Calculated properties

formula  space group  case  theory  remark  result
rhodium metal  Fm-3m, No. 225  Br randomly substituted for Rh, 5.8 per 100 lattice sites  r2SCAN on PBEsol geometries  -  rough share of the projected density of states at the Fermi level (on Rh) 99 %; rough share of the projected density of states at the Fermi level (on Br) 1 %
molybdenum  Im-3m, No. 229  Cu randomly substituted for Mo, 3.0 per 100 lattice sites  r2SCAN on PBEsol geometries  -  rough share of the projected density of states at the Fermi level (on Mo) 98 %; rough share of the projected density of states at the Fermi level (on Cu) 2 %
iridium  Fm-3m, No. 225  Ru randomly substituted for Ir, 25.0 per 100 lattice sites  r2SCAN on PBEsol geometries  -  rough share of the projected density of states at the Fermi level (on Ir) 71 %; rough share of the projected density of states at the Fermi level (on Ru) 29 %
zirconium nitride  Fm-3m, No. 225  Ta randomly substituted for Zr, 2.9 per 100 lattice sites, or 6% of the Zr sites  r2SCAN on PBEsol geometries  -  rough share of the projected density of states at the Fermi level (on Zr) 75 %; rough share of the projected density of states at the Fermi level (on N) 17 %; rough share of the projected density of states at the Fermi level (on Ta) 8 %
scandium trialuminide  Pm-3m, No. 221  Cu randomly substituted for Al, 5.8 per 100 lattice sites, or 8% of the Al sites  r2SCAN on PBEsol geometries  -  rough share of the projected density of states at the Fermi level (on Sc) 68 %; rough share of the projected density of states at the Fermi level (on Al) 24 %; rough share of the projected density of states at the Fermi level (on Cu) 8 %
aluminum  Fm-3m, No. 225  Br randomly substituted for Al, 5.8 per 100 lattice sites  r2SCAN on PBEsol geometries  the lattice partly rebuilt itself on relaxing; a cell changed shape, which a film might not allow  rough share of the projected density of states at the Fermi level (on Al) 91 %; rough share of the projected density of states at the Fermi level (on Br) 9 %
copper dialuminide  I4/mcm, No. 140  Si randomly substituted for Al, 2.9 per 100 lattice sites, or 4% of the Al sites  r2SCAN on PBEsol geometries  -  rough share of the projected density of states at the Fermi level (on Cu) 54 %; rough share of the projected density of states at the Fermi level (on Al) 43 %; rough share of the projected density of states at the Fermi level (on Si) 3 %
Al2La  Fd-3m, No. 227  anti-site disordering, long-range order parameter 0.76, where 1 is ordered and 0 random  r2SCAN on PBEsol geometries  from only two cells; the lattice partly rebuilt itself on relaxing  rough share of the projected density of states at the Fermi level (on La) 76 %; rough share of the projected density of states at the Fermi level (on Al) 24 %
nickel monosilicide  Pnma, No. 62  F randomly substituted for Si, 12.0 per 100 lattice sites, or 24% of the Si sites  r2SCAN on PBEsol geometries  the lattice partly rebuilt itself on relaxing; a cell changed shape, which a film might not allow; not fully relaxed  rough share of the projected density of states at the Fermi level (on Ni) 85 %; rough share of the projected density of states at the Fermi level (on Si) 11 %; rough share of the projected density of states at the Fermi level (on F) 4 %
hafnium nitride  Fm-3m, No. 225  W randomly substituted for Hf, 12.0 per 100 lattice sites, or 24% of the Hf sites  r2SCAN on PBEsol geometries  -  rough share of the projected density of states at the Fermi level (on Hf) 49 %; rough share of the projected density of states at the Fermi level (on N) 15 %; rough share of the projected density of states at the Fermi level (on W) 35 %